Relaxed structures from a DFT study of interstitial Ni at the Ga core of the 30° Shockley partial in GaP (F-43m)

They can include metastable forms and reference structures, such as a clean host or a free molecule. Learned potentials proposed many of the starting structures, and made any amorphous part.

The defect in the dipole's cell (Ga288NiP288, charge +2, net moment 2 μB), relaxed in r2SCAN:
577
Lattice="20.6184 -18.908 0.9328 19.5518 18.908 -0.8187 0 0 15.4207" pbc="T T T"
P 12.018 9.034 -0.336
Ga 27.618 9.836 -0.278
P 16.533 5.893 -0.172
Ga 25.433 6.68 -0.196
P 18.739 9.032 -0.155
P 25.41 9.034 -0.201
Ga 14.264 9.805 -0.218
Ga 20.966 9.815 -0.151
P 14.296 12.173 -0.188
P 21.069 2.743 -0.063
Ga 16.597 3.537 -0.108
Ga 23.279 3.536 -0.088
P 23.22 5.891 -0.143
Ga 18.763 6.673 -0.141
P 20.969 12.175 -0.118
Ga 16.538 12.962 -0.124
Ga 23.189 12.96 -0.146
P 23.211 15.319 -0.074
P 16.609 15.326 -0.034
Ga 18.848 16.132 -0.016
P 12.472 -0.443 0.141
Ga 14.627 0.395 0.055
Ga 21.183 0.387 0.052
Ga 12.493 -2.808 0.277
Ga 25.814 -2.751 0.258
P 28.165 -6.687 0.4
Ga 10.316 -6.055 0.449
P 30.423 -3.502 0.441
Ga 30.408 -5.89 0.514
P 10.346 -3.742 0.455
P 8.069 -6.734 0.569
Ga 5.863 -2.789 0.686
Ga 32.693 -2.741 0.82
P 5.904 -0.412 0.821
Ga 3.757 0.424 0.925
P 39.634 -0.406 1.054
Ga 37.435 0.403 1.107
P 32.902 -0.382 1.202
P 4.057 2.771 1.153
Ga 6.329 3.538 1.219
P 6.383 5.9 1.321
Ga 33.192 3.637 1.43
P 33.205 5.973 1.47
Ga 8.638 6.649 1.504
P 9.212 -0.602 1.615
P 10.985 2.694 1.626
P 30.973 2.914 1.621
Ga 28.752 6.74 1.608
P 28.743 9.081 1.629
Ga 10.896 9.832 1.571
Ga 13.213 3.524 1.736
P 13.162 5.886 1.663
P 26.557 5.905 1.721
Ga 15.401 6.668 1.742
P 15.388 9.031 1.722
Ga 24.297 9.816 1.735
P 17.723 2.745 1.843
P 24.399 2.748 1.843
Ga 26.597 3.548 1.774
P 19.882 5.888 1.794
Ga 22.103 6.674 1.784
P 22.078 9.031 1.773
Ga 17.624 9.814 1.771
P 17.64 12.178 1.805
P 24.294 12.171 1.764
Ga 19.871 12.967 1.821
Ga 19.944 3.531 1.852
P 19.924 15.329 1.903
Ga 22.149 16.13 1.883
P 15.652 -0.401 2.035
P 22.327 -0.404 1.98
P 28.928 -0.41 1.965
Ga 11.305 0.371 1.995
Ga 17.862 0.391 1.994
Ga 24.533 0.394 1.952
Ga 30.976 0.64 2.033
P 18.012 -16.139 2.111
Ga 20.24 -15.341 2.083
P 20.232 -3.544 2.111
Ga 15.777 -2.758 2.134
Ga 22.452 -2.761 2.119
P 20.297 -12.982 2.161
Ga 15.875 -12.169 2.215
Ga 22.53 -12.198 2.174
P 15.871 -9.818 2.241
P 22.55 -9.836 2.204
Ga 18.093 -9.039 2.201
P 18.069 -6.683 2.187
P 24.778 -6.693 2.227
Ga 20.292 -5.902 2.174
P 13.573 -3.56 2.222
P 26.975 -3.543 2.214
Ga 24.786 -9.059 2.25
Ga 13.613 -5.918 2.261
Ga 27.013 -5.912 2.3
Ga 9.19 -2.889 2.307
Ga 29.212 -2.754 2.292
P 29.279 -9.876 2.399
Ga 11.418 -9.067 2.367
P 11.405 -6.721 2.397
P 31.539 -6.694 2.466
Ga 6.955 -5.956 2.509
P 6.973 -3.606 2.561
Ga 7.212 0.389 2.629
Ga 33.789 -5.933 2.656
P 33.84 -3.563 2.731
Ga 36.109 -2.784 2.824
P 2.729 -0.409 2.857
Ga 0.534 0.405 2.911
P 36.328 -0.42 3.019
Ga 34.156 0.398 3.099
P 7.498 2.707 3.135
P 34.259 2.772 3.313
Ga 32.098 6.736 3.419
Ga 9.779 3.438 3.48
Ga 29.854 3.708 3.543
P 9.774 5.828 3.463
P 29.859 6.025 3.534
P 12.017 9.029 3.523
Ga 12.014 6.649 3.567
Ga 14.259 9.815 3.636
Ga 27.628 9.844 3.572
P 14.351 2.738 3.705
P 27.709 2.771 3.702
P 16.529 5.884 3.685
P 23.225 5.894 3.709
Ga 18.76 6.669 3.715
Ga 25.438 6.689 3.654
P 18.742 9.03 3.7
P 25.415 9.044 3.651
Ga 20.969 9.818 3.705
P 14.281 12.186 3.662
P 20.981 12.18 3.736
Ga 16.524 12.963 3.733
Ga 23.205 12.97 3.708
P 21.071 2.744 3.789
Ga 16.587 3.525 3.752
Ga 23.278 3.538 3.764
P 16.575 15.328 3.819
P 23.258 15.335 3.779
Ga 18.818 16.128 3.839
P 19.004 -0.403 3.914
P 25.608 -0.408 3.917
Ga 14.476 0.389 3.934
Ga 21.207 0.389 3.897
Ga 27.783 0.406 3.861
P 21.332 -16.138 4.006
Ga 23.573 -15.342 4.02
Ga 19.111 -2.759 4.029
P 12.232 -0.418 4.04
Ga 16.923 -15.335 4.057
P 16.965 -12.976 4.128
P 23.64 -12.982 4.105
Ga 19.191 -12.19 4.097
P 19.201 -9.83 4.126
Ga 21.429 -9.049 4.127
P 21.411 -6.689 4.111
Ga 16.955 -5.904 4.116
Ga 23.641 -5.912 4.138
P 23.585 -3.551 4.067
P 16.9 -3.548 4.057
Ga 12.44 -2.771 4.137
Ga 25.81 -2.762 4.104
Ga 25.883 -12.207 4.171
P 25.914 -9.839 4.191
Ga 14.761 -9.045 4.181
P 14.739 -6.693 4.173
P 12.546 -9.836 4.263
Ga 28.157 -9.062 4.299
P 28.168 -6.68 4.252
Ga 10.26 -5.897 4.312
P 10.222 -3.508 4.325
P 30.437 -3.476 4.269
P 8.06 -6.713 4.423
Ga 30.409 -5.87 4.352
Ga 5.936 -2.788 4.536
P 6.183 -0.422 4.631
Ga 32.718 -2.764 4.656
Ga 3.937 0.396 4.748
P 39.576 -0.41 4.924
Ga 30.964 0.64 4.947
P 33.015 -0.412 5.006
Ga 37.384 0.404 4.987
P 4.088 2.758 4.999
Ga 6.347 3.527 5.06
P 6.393 5.894 5.164
Ga 33.2 3.629 5.262
P 33.208 5.968 5.326
P 30.984 2.906 5.417
Ga 8.643 6.652 5.352
Ga 10.894 9.842 5.422
P 10.943 2.67 5.507
P 13.152 5.868 5.523
Ga 28.743 6.756 5.479
P 28.739 9.093 5.488
Ga 13.194 3.5 5.601
Ga 26.582 3.563 5.619
P 19.885 5.887 5.648
P 26.549 5.917 5.577
Ga 15.394 6.66 5.596
Ga 22.105 6.672 5.637
P 15.385 9.026 5.571
P 22.078 9.029 5.628
Ga 17.622 9.81 5.624
Ga 24.296 9.811 5.59
P 24.289 12.165 5.624
P 17.729 2.745 5.696
P 24.389 2.751 5.698
Ga 19.948 3.531 5.707
P 17.641 12.174 5.653
Ga 19.873 12.966 5.67
P 19.924 15.329 5.744
Ga 22.153 16.135 5.722
P 15.674 -0.406 5.833
P 22.3 -0.407 5.849
P 29.019 -0.365 5.764
Ga 17.878 0.391 5.817
Ga 24.494 0.395 5.826
Ga 20.23 -15.339 5.943
P 18 -16.139 5.972
P 20.293 -12.979 6.017
Ga 22.525 -12.191 6.031
P 18.066 -6.684 6.048
Ga 20.289 -5.904 6.033
P 13.576 -3.565 6.043
P 20.226 -3.546 5.971
Ga 15.78 -2.762 5.974
Ga 22.443 -2.763 5.972
Ga 11.177 0.362 6.045
Ga 15.875 -12.17 6.07
P 15.87 -9.819 6.101
P 22.55 -9.83 6.059
Ga 24.787 -9.053 6.106
Ga 18.092 -9.04 6.06
P 24.782 -6.687 6.08
Ga 13.618 -5.921 6.101
P 26.985 -3.528 6.061
Ga 29.222 -2.715 6.11
Ga 11.418 -9.069 6.19
P 11.408 -6.724 6.188
Ga 27.018 -5.9 6.151
P 29.28 -9.874 6.25
P 31.531 -6.681 6.315
Ga 6.95 -5.967 6.376
Ga 9.158 -2.886 6.375
Ga 33.78 -5.921 6.513
P 6.95 -3.622 6.455
P 33.822 -3.548 6.606
P 2.759 -0.402 6.648
Ga 36.088 -2.772 6.685
Ga 0.557 0.405 6.719
Ga 7.081 0.407 6.683
P 36.25 -0.404 6.897
Ga 34.054 0.44 7.004
P 7.461 2.736 7.012
P 9.155 -0.595 7.062
P 34.235 2.794 7.177
Ga 9.756 3.459 7.349
P 9.766 5.842 7.32
Ga 32.091 6.742 7.273
Ga 29.859 3.64 7.371
P 29.867 5.982 7.373
Ga 12.01 6.655 7.421
P 12.017 9.035 7.372
Ga 27.617 9.84 7.43
P 27.696 2.788 7.541
P 16.535 5.893 7.539
Ga 25.431 6.684 7.514
P 25.409 9.037 7.509
Ga 14.262 9.811 7.486
P 14.291 12.181 7.505
P 14.374 2.738 7.559
P 21.068 2.742 7.649
Ga 16.598 3.536 7.604
Ga 23.278 3.536 7.624
P 23.22 5.891 7.568
Ga 18.764 6.673 7.57
P 18.74 9.032 7.555
Ga 20.967 9.815 7.56
P 20.97 12.174 7.592
Ga 16.533 12.963 7.581
Ga 23.19 12.959 7.565
P 23.211 15.318 7.636
P 25.65 -0.394 7.742
Ga 27.841 0.442 7.654
P 16.592 15.328 7.659
Ga 18.836 16.133 7.687
P 18.97 -0.4 7.779
Ga 14.629 0.394 7.766
Ga 21.182 0.387 7.764
P 21.339 -16.139 7.852
Ga 16.911 -15.336 7.916
Ga 23.581 -15.345 7.864
P 16.885 -3.542 7.916
P 23.583 -3.547 7.915
Ga 19.1 -2.756 7.886
Ga 25.803 -2.75 7.938
P 12.473 -0.442 7.853
P 16.963 -12.977 7.985
P 23.643 -12.984 7.952
Ga 19.188 -12.191 7.954
Ga 25.889 -12.216 8.019
P 19.203 -9.831 7.982
P 25.915 -9.845 8.044
Ga 14.751 -9.04 8.037
Ga 21.431 -9.049 7.984
P 14.725 -6.686 8.032
P 21.415 -6.688 7.966
Ga 16.944 -5.9 7.973
Ga 23.644 -5.908 7.991
Ga 12.494 -2.807 7.988
P 12.528 -9.815 8.118
P 28.164 -6.681 8.106
P 30.411 -3.464 8.113
Ga 28.157 -9.064 8.152
Ga 10.316 -6.054 8.159
Ga 30.401 -5.858 8.201
P 10.347 -3.741 8.166
P 8.069 -6.731 8.278
Ga 5.864 -2.79 8.397
Ga 32.673 -2.717 8.518
P 5.904 -0.413 8.532
Ga 3.757 0.423 8.636
P 39.626 -0.406 8.76
Ga 37.424 0.401 8.812
P 32.868 -0.365 8.889
P 4.058 2.771 8.864
Ga 6.329 3.539 8.93
P 6.384 5.902 9.031
Ga 33.17 3.623 9.136
P 33.205 5.965 9.179
Ga 8.639 6.652 9.214
P 9.213 -0.602 9.326
P 10.986 2.694 9.337
P 30.946 2.934 9.285
Ga 28.748 6.753 9.313
P 28.742 9.091 9.337
Ga 10.895 9.84 9.275
Ga 13.214 3.524 9.446
P 13.163 5.886 9.373
P 26.556 5.916 9.433
P 15.388 9.034 9.427
Ga 24.298 9.815 9.447
Ga 26.599 3.561 9.486
P 19.884 5.888 9.506
Ga 15.401 6.671 9.451
Ga 22.105 6.674 9.496
P 22.079 9.031 9.484
Ga 17.623 9.816 9.48
P 17.639 12.18 9.511
P 24.295 12.171 9.475
Ga 19.87 12.968 9.529
P 28.892 -0.384 9.599
P 17.725 2.745 9.555
P 24.402 2.752 9.555
Ga 19.946 3.531 9.565
P 19.918 15.33 9.607
Ga 22.146 16.13 9.591
P 15.654 -0.4 9.747
P 22.329 -0.402 9.697
Ga 11.305 0.371 9.706
Ga 17.865 0.392 9.707
Ga 24.534 0.398 9.665
P 18.006 -16.142 9.821
Ga 20.235 -15.343 9.794
P 20.232 -3.543 9.822
Ga 15.779 -2.757 9.845
Ga 22.452 -2.759 9.825
Ga 30.944 0.665 9.793
P 20.295 -12.983 9.871
Ga 15.871 -12.171 9.925
Ga 22.529 -12.199 9.884
P 22.55 -9.836 9.914
Ga 18.092 -9.04 9.912
P 18.069 -6.683 9.898
P 24.777 -6.694 9.935
Ga 20.292 -5.902 9.884
P 13.574 -3.559 9.933
P 26.944 -3.542 9.903
Ga 29.155 -2.716 9.933
P 15.87 -9.819 9.952
Ga 24.785 -9.059 9.959
Ga 13.614 -5.916 9.972
Ga 27.011 -5.907 10.003
Ga 9.19 -2.889 10.018
P 29.279 -9.871 10.107
Ga 11.419 -9.064 10.077
P 11.406 -6.718 10.107
P 31.538 -6.679 10.158
Ga 6.956 -5.958 10.221
P 6.974 -3.607 10.271
Ga 7.212 0.389 10.339
Ga 33.794 -5.945 10.356
P 33.846 -3.572 10.413
Ga 36.122 -2.783 10.531
P 2.725 -0.408 10.566
Ga 0.528 0.405 10.619
P 36.326 -0.422 10.728
Ga 34.133 0.354 10.788
P 7.499 2.707 10.845
P 34.239 2.746 11.022
Ga 32.102 6.741 11.125
Ga 9.779 3.438 11.19
Ga 29.873 3.742 11.232
P 9.774 5.829 11.172
P 29.858 6.051 11.239
P 12.017 9.034 11.228
Ga 12.013 6.652 11.275
Ga 14.261 9.812 11.344
Ga 27.63 9.841 11.287
P 14.351 2.739 11.415
P 27.729 2.785 11.405
P 16.528 5.886 11.394
P 23.229 5.894 11.423
Ga 18.76 6.671 11.425
Ga 25.441 6.689 11.369
P 18.741 9.032 11.409
P 25.416 9.043 11.365
Ga 20.968 9.819 11.415
P 14.285 12.184 11.368
P 20.98 12.181 11.446
Ga 16.529 12.963 11.443
Ga 23.205 12.971 11.419
Ga 27.826 0.417 11.539
P 21.076 2.745 11.502
Ga 16.587 3.526 11.462
Ga 23.285 3.537 11.478
P 16.581 15.327 11.53
P 23.256 15.335 11.488
Ga 18.822 16.129 11.548
P 19.01 -0.401 11.628
P 25.635 -0.391 11.632
Ga 14.476 0.389 11.644
Ga 21.215 0.39 11.614
P 21.33 -16.138 11.715
Ga 23.573 -15.341 11.73
Ga 19.115 -2.757 11.741
Ga 16.904 -15.345 11.765
P 16.961 -12.982 11.836
P 23.641 -12.98 11.815
Ga 19.187 -12.193 11.806
P 19.2 -9.831 11.836
Ga 21.429 -9.049 11.837
P 21.413 -6.687 11.821
Ga 16.957 -5.902 11.827
Ga 23.644 -5.91 11.846
P 16.904 -3.546 11.769
P 23.585 -3.547 11.777
Ga 12.441 -2.771 11.848
Ga 25.805 -2.745 11.794
P 12.232 -0.418 11.75
Ga 25.886 -12.204 11.881
P 25.918 -9.833 11.901
Ga 14.764 -9.041 11.891
P 14.741 -6.69 11.884
P 30.369 -3.454 11.933
P 12.55 -9.831 11.972
Ga 28.164 -9.055 12.008
P 28.18 -6.663 11.959
Ga 10.261 -5.897 12.023
P 10.222 -3.508 12.036
P 8.061 -6.715 12.136
Ga 30.44 -5.876 12.067
Ga 5.935 -2.789 12.245
Ga 31.085 0.817 12.246
P 6.181 -0.422 12.341
Ga 32.88 -2.818 12.392
Ga 3.935 0.396 12.457
P 39.574 -0.409 12.635
Ga 37.38 0.405 12.699
P 4.088 2.759 12.708
Ni 30.932 -1.469 12.84
P 33.055 -0.431 12.779
Ga 6.347 3.527 12.769
P 6.394 5.895 12.874
Ga 33.204 3.638 12.97
P 33.213 5.975 13.033
P 30.981 2.938 13.131
Ga 8.644 6.652 13.061
Ga 10.898 9.839 13.131
P 10.943 2.67 13.216
P 13.151 5.869 13.232
Ga 28.75 6.747 13.198
P 28.743 9.087 13.204
Ga 13.193 3.5 13.31
Ga 26.601 3.553 13.327
P 26.556 5.91 13.292
Ga 15.393 6.66 13.306
Ga 22.105 6.673 13.348
P 15.384 9.026 13.283
P 22.077 9.029 13.339
Ga 17.622 9.81 13.334
Ga 24.296 9.811 13.302
P 24.288 12.165 13.335
P 17.729 2.746 13.406
P 24.402 2.75 13.413
Ga 19.949 3.532 13.417
P 19.885 5.888 13.359
P 17.642 12.174 13.365
Ga 19.873 12.967 13.381
Ga 22.153 16.135 13.431
P 15.674 -0.405 13.543
P 29.08 -0.355 13.461
Ga 17.877 0.392 13.527
Ga 24.52 0.396 13.544
P 19.925 15.33 13.454
P 22.319 -0.403 13.566
P 17.995 -16.138 13.679
Ga 20.227 -15.339 13.651
P 20.292 -12.979 13.727
Ga 22.525 -12.191 13.74
Ga 20.292 -5.902 13.743
P 20.233 -3.543 13.683
Ga 15.78 -2.762 13.684
Ga 22.452 -2.759 13.687
Ga 15.879 -12.166 13.779
P 15.873 -9.815 13.811
P 22.55 -9.83 13.768
Ga 24.788 -9.055 13.817
Ga 18.095 -9.038 13.77
P 18.069 -6.681 13.758
P 24.783 -6.687 13.79
Ga 13.618 -5.921 13.812
P 13.577 -3.565 13.754
P 26.949 -3.536 13.771
Ga 11.176 0.362 13.755
Ga 11.419 -9.069 13.9
P 11.408 -6.725 13.899
Ga 27.023 -5.914 13.863
Ga 29.173 -2.805 13.901
P 29.282 -9.871 13.96
P 31.544 -6.679 14.035
Ga 6.95 -5.968 14.087
Ga 9.157 -2.886 14.085
Ga 33.802 -5.948 14.236
P 6.949 -3.623 14.165
P 33.88 -3.578 14.357
Ga 36.129 -2.768 14.413
P 2.759 -0.401 14.358
Ga 0.557 0.405 14.429
Ga 7.081 0.407 14.393
P 36.259 -0.399 14.619
Ga 34.062 0.452 14.739
P 7.46 2.735 14.722
P 9.155 -0.596 14.771
P 34.238 2.805 14.89
P 9.765 5.842 15.03
Ga 32.094 6.742 14.981
Ga 9.756 3.458 15.059
Ga 29.87 3.61 15.105
P 29.877 5.96 15.096
Ga 12.01 6.654 15.131
P 14.373 2.739 15.268
P 27.709 2.761 15.259
Ga 27.904 0.41 15.386
P 18.97 -0.4 15.488
P 25.688 -0.397 15.466
P 21.338 -16.139 15.56
Ga 16.917 -15.332 15.628
Ga 23.581 -15.345 15.573
P 16.886 -3.542 15.626
P 23.592 -3.546 15.633
Ga 19.101 -2.756 15.596
P 16.965 -12.973 15.694
P 23.643 -12.985 15.661
Ga 19.191 -12.188 15.664
Ga 25.888 -12.217 15.73
P 19.205 -9.829 15.692
Ga 14.752 -9.041 15.747
Ga 21.433 -9.047 15.694
P 14.725 -6.686 15.742
P 21.418 -6.686 15.676
Ga 16.945 -5.9 15.683
Ga 23.648 -5.908 15.704
P 12.528 -9.816 15.828
P 25.914 -9.846 15.754
Ga 28.157 -9.07 15.864
